First-principles data

Crystal  Space group  Case  Method  Remark  Result
LaAgPb  P63mc  holes  r2SCAN + SOC  The undoped crystal's own electrons and holes change the coefficient by 10 μV/K or more up to 10²⁰ per cm³ at 300 K, up to 10²⁰ at 600 K and up to 10²⁰ at 900 K, and the second set's often at heavier doping and lower temperature too. Those values, of which some even have their sign reversed, hang on the overlap, and on giving electrons and holes the same relaxation time. r2SCAN can close a real gap  Seebeck coefficient at 900 K (doping 1e+18 per cm³) -36 μV/K; Seebeck coefficient at 900 K (doping 1e+19 per cm³) -34 μV/K; Seebeck coefficient at 900 K (doping 1e+20 per cm³) -15 μV/K; Seebeck coefficient at 900 K (doping 1e+21 per cm³) 69 μV/K
CuHg2InS4  Pmn21  at 300 K  r2SCAN meta-GGA  -  cubic forces at classical thermal displacements percent of harmonic 25; four phonon percent of heat carrying phonons scattering 32; tunnelling percent of conductivity 10
rhombohedral B4C  R-3m  at 600 K  r2SCAN meta-GGA  -  frequency below which heat is carried (50%) 203 cm-1; frequency below which heat is carried (90%) 456 cm-1
orthorhombic Sb3AsS6  Cmc21  -  r2SCAN+rVV10  has imaginary modes; without LO-TO splitting  top optical phonon 373 cm⁻¹
TiRhAs  F-43m  -  HSE06 + SOC  -  undoped carriers of each sign (900 K) 2e+16 per cm³
rhombohedral InSbSe2  R-3m  holes in the valence band  r2SCAN + SOC  The undoped crystal's own electrons and holes change the coefficient by 10 μV/K or more up to 10²⁰ per cm³ at 300 K, up to 10²⁰ at 600 K and up to 10²⁰ at 900 K, and the second set's often at heavier doping and lower temperature too. Those values hang on the overlap, and on giving electrons and holes the same relaxation time. r2SCAN can close a real gap. HSE06 gives these bands no gap  Seebeck coefficient at 900 K (doping 1e+18 per cm³) 32 μV/K; Seebeck coefficient at 900 K (doping 1e+19 per cm³) 37 μV/K; Seebeck coefficient at 900 K (doping 1e+20 per cm³) 78 μV/K; Seebeck coefficient at 900 K (doping 1e+21 per cm³) 95 μV/K
monoclinic NaCaSiO3(OH)  P21  -  r2SCAN meta-GGA  -  electronic permittivity 2.63; ionic permittivity 6.08; refractive index 1.62; birefringence 0.041; reflectance below the gap 0.056; electronic polarisability 7.79 Å³ per formula unit
monoclinic strontium bismuth oxide (Sr4BiO7)  P21  -  HSE06 hybrid DFT  -  electronic permittivity 3.67; refractive index 1.92; birefringence 0.076; reflectance below the gap 0.099; electronic polarisability 21.8 Å³ per formula unit
rhombohedral YAgTeS  R-3m  -  r2SCAN+rVV10  without LO-TO splitting  top optical phonon 285 cm⁻¹
hexagonal scandium silicide (Sc3Si5)  P-62m  -  r2SCAN meta-GGA  -  plasma energy 3.5 eV; root mean square Fermi speed 0.42 ×10⁶ m/s; coupling weighted logarithmic mean phonon energy 24 meV; coupling weighted root mean square phonon energy 28 meV; lambda times mean square phonon energy 400 meV²; phonon energy below which half of lambda lies 23 meV
orthorhombic yttrium aluminum silicide (Y2AlSi2)  Immm  -  r2SCAN meta-GGA  -  plasma energy 4.0 eV; root mean square Fermi speed 0.51 ×10⁶ m/s; states of both spins at Fermi level 0.48 per eV per atom; electron phonon coupling lambda 0.39; transport electron phonon coupling 0.39; phonon energy below which half of the transport coupling lies 23 meV
Ba3AlS4Cl  Pnma  at 300 K  r2SCAN+rVV10  -  frequency below which heat is carried (50%) 32 cm-1; frequency below which heat is carried (90%) 92 cm-1